{"formula": "AlH2F", "sg": "#123", "case": "in the GaH2F lattice", "xc": "GGA-PBEsol", "remark": "without LO-TO splitting", "highest zone-center phonon [cm-1]": 1884}
{"formula": "cubic niobium(IV) carbide", "xc": "rSCAN", "density of states within about 0.2 eV of the Fermi level [states/eV per atom]": 0.349, "mean Fermi velocity [10⁵ m/s]": 8.467}
{"formula": "Li2PdO2", "sg": "#71", "case": "biaxial ε_∥ = +2%, (100) plane", "xc": "PET-OMat-S (machine-learned potential)", "energy relative to the unstrained cell [meV/atom]": 4.008, "mean in-plane stress, positive in tension [GPa]": 2.948}
{"formula": "caesium lead chloride", "sg": "#38", "experiment": "CsPbCl3 (cubic perovskite, Pm-3m): density = 4.168 g/cm³ (323 K, X-ray density)", "xc": "GGA-PBE", "density [g/cm³]": 4.040, "mean distance to the nearest neighbour [Å]": 3.035, "lattice constant a [Å]": 5.792, "lattice constant b [Å]": 11.26, "lattice constant c [Å]": 11.26, "shortest distance from Pb to another atom [Å]": 2.890}
{"formula": "CoNiB", "sg": "Ima2", "xc": "BLYP", "remark": "doubtful", "formation energy [eV/atom]": -0.16}
{"formula": "Sn3GeSi2N8", "sg": "Pm", "case": "+1% uniaxial strain along [001]", "xc": "HSE06@PBE", "calculated band gap [eV]": 2.23}
{"formula": "NbMo", "sg": "#221", "experiment": "Nb0.5Mo0.5 (alloy, bcc, Im-3m): Debye temperature = 380 K (calorimetric)", "xc": "PET-MAD-S 1.6 (machine-learned potential)", "elastic constant C44 [GPa]": 46.93, "Poisson's ratio (Hill average)": 0.322, "longitudinal speed of sound in a polycrystal [km/s]": 4.995, "transverse speed of sound in a polycrystal [km/s]": 2.559, "elastic Debye temperature [K]": 332.9}
{"formula": "NiHfO3", "sg": "#161", "case": "in the NiTiO3 lattice", "xc": "r²SCAN", "mean distance to the nearest neighbour [Å]": 1.956, "mean distance from the Hf site to its 6 nearest neighbours [Å]": 2.043}